Q: What does hybrid DFT (HSE06) give for a complex of a boron-for-carbon substitution and a boron-for-carbon substitution in 4H-SiC (4H polytype, charge -1, spin 1/2, on the quasi-cubic site of C and the quasi-cubic site of C, about Cs symmetry, nucleus: Si with 3 C at 1.88 to 1.91 Å and 1 B at 1.96 Å, 1.96 Å from the atom with the most spin, mean of 2 alike)?
A: The local spin population from Voronoi analysis is 0.063 electrons, the s-projected spin magnetization within the atom's PAW sphere is 0.007 electrons, the N_p↑ − N_p↓ in the atom's PAW sphere is 0.032 electrons and the atomic d spin population ρ_d (PAW sphere) is 0.008 electrons.

Q: What does r²SCAN on HSE06 geometries give for a complex of a carbon-for-oxygen substitution and a silicon-for-hafnium substitution in monoclinic HfO2 (charge +3, spin 1/2, on the O site with 3 Hf at a mean 2.08 Å, about C1 symmetry, nucleus: C with 2 O at 1.33 to 1.38 Å, 1 Si at 1.84 Å and 1 Hf at 2.71 Å, part of the defect and with the most spin)?
A: The local spin population from Voronoi analysis is 0.565 electrons.

Task: estimate the hybrid DFT (HSE06) result for S on Si's site next to interstitial Cl in diamond cubic Si [Fd-3m] (charge 0, spin 1/2, about Cs symmetry, nucleus: Si with 1 Cl at 2.09 Å and 3 Si at 2.32 to 2.34 Å, 4.77 Å from the atom with the most spin).
Answer: local spin population from Voronoi analysis 0.051 electrons, s-projected spin magnetization within the atom's PAW sphere 0.002 electrons and N_p↑ − N_p↓ in the atom's PAW sphere 0.020 electrons

Q: What does PBEsol on HSE06 geometries give for an iron-for-tin substitution in rutile SnO2 (charge 0, spin 2, about D2h symmetry, nucleus: Fe with 6 O at 1.91 to 2.06 Å, part of the defect and with the most spin)?
A: The local spin population from Voronoi analysis is 3.265 electrons.

Q: What does r²SCAN on HSE06 geometries give for a complex of a nitrogen-for-oxygen substitution and a phosphorus-for-silicon substitution in α-quartz SiO2 (charge +1, spin 1/2, about C1 symmetry, nucleus: P with 3 O at 1.53 Å and 1 N at 1.62 Å, part of the defect, 1.62 Å from the atom with the most spin)?
A: The local spin population from Voronoi analysis is 0.004 electrons.

Task: estimate the PBEsol on HSE06 geometries result for O on As's site next to a vacancy of Ga in zinc-blende GaAs [F-43m] (charge 0, spin 1, about Cs symmetry, nucleus: Ga with 4 As at 2.44 to 2.47 Å, 2.44 Å from the atom with the most spin, mean of 2 alike).
Answer: local spin population from Voronoi analysis 0.013 electrons

Task: estimate the r²SCAN on HSE06 geometries result for a complex of a silicon-for-gallium substitution and a gallium-site vacancy in β-Ga2O3 [C2/m] (charge -1, spin 1/2, on the Ga site with 4 O at a mean 1.84 Å and the Ga site with 4 O at a mean 1.84 Å, about Cs symmetry, nucleus: Si with 6 O at 1.74 to 1.86 Å, part of the defect, 3.82 Å from the atom with the most spin) (remark: this charge is never the stable one).
Answer: local spin population from Voronoi analysis -0.001 electrons

Q: What does hybrid DFT (HSE06) give for an arsenic-for-nitrogen substitution in beta-Si3N4 (charge -3, spin 1/2, on the N site with 3 Si at a mean 1.74 Å, about C1 symmetry, nucleus: Si with 3 N at 1.80 to 1.98 Å and 1 As at 2.28 Å, 2.28 Å from the atom with the most spin) (remark: this charge is never the stable one)?
A: The local spin population from Voronoi analysis is 0.110 electrons, the s-projected spin magnetization within the atom's PAW sphere is 0.017 electrons, the N_p↑ − N_p↓ in the atom's PAW sphere is 0.033 electrons and the atomic d spin population ρ_d (PAW sphere) is 0.007 electrons.